Simulation summary

We ran r2SCAN on Rb2LiGaF6 (Fm-3m) and found that its low-frequency dielectric constant is 9.0.
We ran r2SCAN on Pt3Pb7 (Im-3m) and found that its E_f is -0.16 eV per atom.
When ZrCl (P-3m1) is calculated with rev-vdW-DF2, the E_f is -1.39 eV per atom. Measurements on ZrCl (R-3m) find a formation enthalpy of -63 kcal/mol (single crystal, 298.15 K).
When NaSnP (P6_3mc) is calculated with r2SCAN, the density is 3.75 g/cm3 and the energy relative to the most stable decomposition products is -44 meV per atom.
We ran r2SCAN+rVV10 on AlB5P6O24 (P-4) and found that its net spin moment is 0.00 μ_B/atom.
When LiAg(CO3)2 (P-1) is calculated with r2SCAN+D4, the computed band gap Eg is 0.64 eV.
We ran r2SCAN on HgGe(BO3)2 (R-3) and found that its density is 6.46 g/cm3, its energy relative to the most stable decomposition products is 21 meV per atom and its cohesive energy (E_coh) is 5.27 eV per atom.
When MgHCl (P4/nmm) is calculated with HSE06, the computed band gap Eg is 3.05 eV.
When rock-salt TlBr (Fm-3m) is calculated with r2SCAN+rVV10, the density is 6.56 g/cm3, the energy relative to the most stable decomposition products is 33 meV per atom and the cohesive energy (E_coh) is 2.84 eV per atom. Experimentally, TlBr (Pm-3m) has a density of 7.5 g/cm³ (298 K) and a cohesive energy of 2.4 eV per atom.
When GaGe3Si6 (I-4m2) is calculated with PBEsol, the volume per atom is 21.1 Å³/atom.
We ran r2SCAN on Ta6AuAl (Pm-3) and found that its volume per atom is 17.5 Å³/atom.
When KLiO (P4/nmm) is calculated with r2SCAN+rVV10, the density is 2.71 g/cm3, the energy relative to the most stable decomposition products is 8 meV per atom and the cohesive energy (E_coh) is 3.40 eV per atom.